Calculated properties

crystal; case; functional; ¹¹⁵In nuclear quadrupole coupling constant [MHz]; EFG asymmetry parameter η; Voronoi spin population of the atom [electrons]; s-orbital spin population in the atom's PAW sphere [electrons]; spin-up minus spin-down p occupation in the atom's PAW sphere [electrons]; d contribution to the site's PAW-sphere spin magnetisation [electrons]
c-diindium trioxide; O self-interstitial adjacent to a Ti substitutional on In, charge +2, spin 1/2, on the In site with 6 O at a mean 2.19 Å, about C1 symmetry, nucleus: In with 6 O at 2.09 to 2.27 Å, 2.27 Å from the atom with the most spin; HSE06; 253; 0.17; -0.002; -0.001; -0.002; -0.001